{"compound": "WGeSi", "space_group": "Fmm2", "system": "(010) surface, 14.0 Å film", "method": "MACE-MPA-0 (machine-learned potential)", "γ_surf [J/m2]": 1.47}
{"compound": "C3 Nb2 Ta1", "space_group": "Immm, no. 71", "system": "(001) surface, 14.3 Å thick film", "method": "GGA-PBE", "γ_surf [J/m2]": 3.01}
{"compound": "Ce2 Cu3 Zn1", "space_group": "Cm, no. 8", "system": "(010) surface, 8.8 Å thick film", "method": "MACE-MPA-0 (machine-learned potential)", "γ_surf [J/m2]": 1.10}
{"compound": "half-Heusler LiZnP", "system": "(110) surface, 6.1 Å thick film", "method": "PET-OMAD-S (machine-learned potential)", "γ_surf [J/m2]": 0.73}
{"compound": "Co2Cu", "space_group": "I4/mmm", "system": "(110) surface, 7.2 Å film", "method": "GGA-PBE", "γ_surf [J/m2]": 2.06}
{"compound": "δ-AuSn", "space_group": "P63/mmc", "system": "(10-10) surface, 15.3 Å film", "method": "r²SCAN+D3(BJ)-ATM", "remark": "doubtful: it includes the strain energy of another functional's geometry", "γ_surf [J/m2]": 0.73}
{"compound": "khatyrkite (Al2Cu)", "system": "(101) surface, 5.6 Å thick film", "method": "GGA-PBEsol", "γ_surf [J/m2]": 1.30}
{"compound": "ScAlN2", "space_group": "R3m", "system": "(11-20) surface, 8.2 Å film", "method": "rSCAN", "remark": "doubtful: it includes the strain energy of another functional's geometry", "γ_surf [J/m2]": 1.56}
{"compound": "orthorhombic MgSiN2", "space_group": "Pna2_1, no. 33", "system": "(100) surface, 5.3 Å thick film", "method": "PBEsol+D3", "remark": "doubtful: it includes the strain energy of another functional's geometry", "γ_surf [J/m2]": 2.30}
{"compound": "ordered HgSe0.5Te0.5", "space_group": "P3m1, no. 156", "system": "(11-20) surface, 6.9 Å thick film", "method": "PET-MAD-S 1.6 (machine-learned potential)", "γ_surf [J/m2]": 0.17}
{"compound": "ordered Hf0.5Ti0.5O2", "space_group": "Pc, no. 7", "system": "(010) surface, 9.4 Å thick film", "method": "SevenNet-l3i5 (machine-learned potential)", "γ_surf [J/m2]": 0.88}
{"compound": "NiSi2", "space_group": "Fm-3m", "system": "(111) surface, 6.2 Å film", "method": "GGA-PBEsol", "γ_surf [J/m2]": 1.25}